PbSi3C4 (Pmm2), on the lattice of SnSi3C4 by PBEsol -> avg. NN distance rNN 1.911 angstrom, mean bond length between the Pb site and its 4 nearest neighbours 2.184 angstrom
ordered Ge₀.₇₅Si₀.₂₅O₂ (C2/m, monoclinic), +2.25% shear strain between [100] and [010] by PBEsol -> avg. NN distance rNN 1.823 angstrom, smallest first-neighbour distance of germanium 1.845 angstrom, longest Ge bond length in the first coordination shell 1.924 angstrom
MoW₃S₇Te, isolated sheet, -1.2% biaxial strain in its plane by r2SCAN -> avg. NN distance rNN 2.422 angstrom, vertical distance between the top and bottom atoms 3.645 angstrom, smallest first-neighbour distance of molybdenum 2.393 angstrom, longest Mo bond length in the first coordination shell 2.412 angstrom
VNb₂Ta₃N₆ (P6̄, hexagonal), +1% uniaxial strain along [0001], other dimensions held by PBE -> avg. NN distance rNN 2.078 angstrom, smallest first-neighbour distance of nitrogen 2.036 angstrom, longest N bond length in the first coordination shell 2.183 angstrom